Computed values

According to r2SCAN meta-GGA, Sr9CaSi6 [C2/m] has an electronic DOS in a window of about ±0.4 eV centered on the Fermi energy of 0.474 states/eV per atom.
According to DFT (PBEsol), a neutral palladium antisite on the tin site (Pd$_\text{Sn}$) (6-fold site) in PdAu$_{3}$In$_{3}$Sn$_{3}$ [P3m1, No. 156] (30-atom supercell) (remark: doubtful) has an electronic DOS in a window of about ±0.4 eV centered on the Fermi energy of 0.381 states/eV per atom.
At the vdW-DF3-opt1 level, bismuth substituting for sulfur (Bi$_\text{S}$) (next to 2 Cu and 2 Ge) in Cu$_{2}$GeS$_{3}$ [Imm2, No. 44] (on 1 of 15 sublattice sites) shows an electronic DOS in a window of about ±0.4 eV centered on the Fermi energy of 0.205 states/eV per atom.
At the HSE12+SOC level, Ru8PbB9 [R3m] (close pair) shows an electronic DOS in a window of about ±0.4 eV centered on the Fermi energy of 0.182 states/eV per atom.
At the r²SCAN+D3(BJ) level, Cl substituting for Se (site 4 of 7) in Hf4Se7Te [P3m1] (1 in 21) shows an electronic DOS in a window of about ±0.4 eV centered on the Fermi energy of 0.238 states/eV per atom.
According to optB88-vdW, gold on a lattice site (Au$_\text{Sb}$) in rhombohedral Sb (dopant: Au, 6.25%) has an electronic DOS in a window of about ±0.4 eV centered on the Fermi energy of 0.398 states/eV per atom.
According to optPBE-vdW, Ba7Al13 [P-3m1] has an electronic DOS in a window of about ±0.4 eV centered on the Fermi energy of 0.485 states/eV per atom.
At the r²SCAN+rVV10 level, HfSnPt$_{2}$Se$_{8}$ [C2/m, No. 12] shows an electronic DOS in a window of about ±0.4 eV centered on the Fermi energy of 0.185 states/eV per atom.
According to DFT (PBEsol), lutetium substituting for zirconium (Lu$_\text{Zr}$) in Ti$_{2}$ZrMoC$_{4}$ [R3m, No. 160] (on 1 of 4 sublattice sites) has an electronic DOS in a window of about ±0.4 eV centered on the Fermi energy of 0.273 states/eV per atom.
At the HSE06 hybrid DFT level, boron substituting for carbon (B$_\text{C}$) in Ge$_{2}$Si$_{5}$C [Amm2, No. 38] (on 1 of 4 sublattice sites) shows an electronic DOS in a window of about ±0.4 eV centered on the Fermi energy of 0.115 states/eV per atom.
At the HSE06 hybrid DFT level, a neutral Ag-on-Zn antisite (next to 4 Ag and 8 Zn) in Ag4Zn3 [I4/mmm] (35-atom cell) (remark: doubtful) shows an electronic DOS in a window of about ±0.4 eV centered on the Fermi energy of 0.243 states/eV per atom.
According to WC, V2TaNbO8 [Cmm2] has an electronic DOS in a window of about ±0.4 eV centered on the Fermi energy of 0.400 states/eV per atom, an electron spin polarization in an energy window around E$_{F}$ of 96.83 % and a maximum atom-resolved spin moment of 1.410 μB.
At the r2SCAN meta-GGA level, PuH$_{3}$ [P6$_{3}$/mmc, No. 194] (remark: not the ground state) shows an electronic DOS in a window of about ±0.4 eV centered on the Fermi energy of 0.329 states/eV per atom, an electron spin polarization in an energy window around E$_{F}$ of 95.94 % and a maximum atom-resolved spin moment of 4.918 μB.
At the DFT (PBEsol) level, manganese substituting for copper (Mn$_\text{Cu}$) (site 3 of 3) in Pt$_{6}$Cu$_{5}$Al [C2/m, No. 12] (on 1 of 15 sublattice sites) shows an electronic DOS in a window of about ±0.4 eV centered on the Fermi energy of 0.588 states/eV per atom, an electron spin polarization in an energy window around E$_{F}$ of 5.24 %, a total spin magnetic moment of the cell of 4.109 μB and a maximum atom-resolved spin moment of 3.468 μB.
According to LAK, RhSb3Se3S5 [Cm] has an electronic DOS in a window of about ±0.4 eV centered on the Fermi energy of 0.365 states/eV per atom.
At the HSE06 hybrid DFT level, a neutral vacancy on the magnesium sublattice (V$_\text{Mg}$) (2-fold site) in Mg$_{7}$Au$_{2}$In [I4/mmm, No. 139] (50-atom supercell) (remark: doubtful: a label or description may not fit the structure that was computed) shows an electronic DOS in a window of about ±0.4 eV centered on the Fermi energy of 0.338 states/eV per atom.
At the r²SCAN+rVV10 level, neutral interstitial platinum (Pt$_\text{i}$) in La$_{6}$IrCoPt$_{2}$ [R3, No. 146] (30-atom supercell) shows an electronic DOS in a window of about ±0.4 eV centered on the Fermi energy of 0.736 states/eV per atom.
According to DFT (PBEsol), FeCo2Pt3Ni2 [P4mm] has an electronic DOS in a window of about ±0.4 eV centered on the Fermi energy of 1.278 states/eV per atom, an electron spin polarization in an energy window around E$_{F}$ of -42.55 % and a maximum atom-resolved spin moment of 2.743 μB.
According to r2SCAN meta-GGA, zinc substituting for nickel (Zn$_\text{Ni}$) (next to 9 Ni and 3 Sn) in Ni$_{5}$Sn [R32, No. 155] (on 1 of 20 sublattice sites) has an electronic DOS in a window of about ±0.4 eV centered on the Fermi energy of 1.039 states/eV per atom, an electron spin polarization in an energy window around E$_{F}$ of -40.04 %, a total spin magnetic moment of the cell of 5.309 μB and a maximum atom-resolved spin moment of 0.485 μB.
At the r²SCAN+rVV10 level, antimony substituting for phosphorus (Sb$_\text{P}$) (6-fold site) in WP$_{2}$ [C2/m, No. 12] (on 1 of 24 sublattice sites) shows an electronic DOS in a window of about ±0.4 eV centered on the Fermi energy of 0.310 states/eV per atom.
At the DFT (PBEsol) level, a neutral cobalt antisite on the uranium site (Co$_\text{U}$) in UCoAs$_{2}$ [P4/nmm, No. 129] (32-atom supercell) (remark: doubtful) shows an electronic DOS in a window of about ±0.4 eV centered on the Fermi energy of 1.423 states/eV per atom, an electron spin polarization in an energy window around E$_{F}$ of 13.50 %, a total spin magnetic moment of the cell of 8.596 μB and a maximum atom-resolved spin moment of 1.304 μB.
At the DFT (PBEsol) level, Y$_{4}$Au$_{3}$Al [Pmm2, No. 25] shows an electronic DOS in a window of about ±0.4 eV centered on the Fermi energy of 0.845 states/eV per atom.
According to r²SCAN+rVV10+SOC, Sb(Nb) (next to 3 C and 3 N) in MoNb2CN2 [P3m1] (sublattice concentration 1/8) has an electronic DOS in a window of about ±0.4 eV centered on the Fermi energy of 0.114 states/eV per atom.
At the HSE06 hybrid DFT level, phosphorus substituting for tellurium (P$_\text{Te}$) (next to 1 Ag and 3 Pt) in Pt$_{3}$Ag$_{3}$Te$_{8}$ [R-3m, No. 166] (on 1 of 16 sublattice sites) shows an electronic DOS in a window of about ±0.4 eV centered on the Fermi energy of 0.365 states/eV per atom.
At the HSE06 hybrid DFT level, P substituting for Te (4-fold site) in Zr4BTe4 [C2/m] (1 in 12) shows an electronic DOS in a window of about ±0.4 eV centered on the Fermi energy of 0.285 states/eV per atom.
At the HSE06 hybrid DFT level, a neutral vacancy on the niobium sublattice (V$_\text{Nb}$) in NbIrCo$_{4}$ [F-43m, No. 216] (24-atom supercell) (remark: doubtful: the cells may be in different spin or electronic states, so their differences needn't come from the stated change) shows an electronic DOS in a window of about ±0.4 eV centered on the Fermi energy of 0.439 states/eV per atom, an electron spin polarization in an energy window around E$_{F}$ of -34.93 % and a total spin magnetic moment of the cell of 33.86 μB.
According to BEEF-vdW, a neutral vacancy on the platinum sublattice (V$_\text{Pt}$) in MgYPt$_{2}$ [Fm-3m, No. 225] (32-atom supercell) has an electronic DOS in a window of about ±0.4 eV centered on the Fermi energy of 0.452 states/eV per atom.
At the r2SCAN meta-GGA level, Li substituting for Ti in AlB2-type TiB2 [P6/mmm] (1 in 8) shows an electronic DOS in a window of about ±0.4 eV centered on the Fermi energy of 0.173 states/eV per atom.
According to r²SCAN+SOC, Y$_{4}$Au$_{4}$Si$_{3}$Ge [Cm, No. 8] (remark: doubtful: the average over energy may be far from the value at the Fermi level itself, and can even change the other way) has an electronic DOS in a window of about ±0.4 eV centered on the Fermi energy of 0.362 states/eV per atom.
According to r²SCAN-L, manganese substituting for copper (Mn$_\text{Cu}$) (site 1 of 4) in Pt$_{4}$PdCu$_{7}$ [P-3m1, No. 164] (dopant: Mn, 3.57%) has an electronic DOS in a window of about ±0.4 eV centered on the Fermi energy of 0.412 states/eV per atom, an electron spin polarization in an energy window around E$_{F}$ of -1.17 %, a total spin magnetic moment of the cell of 4.35 μB and a maximum atom-resolved spin moment of 3.928 μB.
At the DFT (PBEsol) level, a neutral vacancy on the scandium sublattice (V$_\text{Sc}$) (8-fold site) in Sc$_{5}$As$_{3}$ [P6$_{3}$/mcm, No. 193] (48-atom supercell) shows an electronic DOS in a window of about ±0.4 eV centered on the Fermi energy of 0.735 states/eV per atom.
At the TM level, La$_{3}$GaB [C2/m, No. 12] shows an electronic DOS in a window of about ±0.4 eV centered on the Fermi energy of 0.848 states/eV per atom.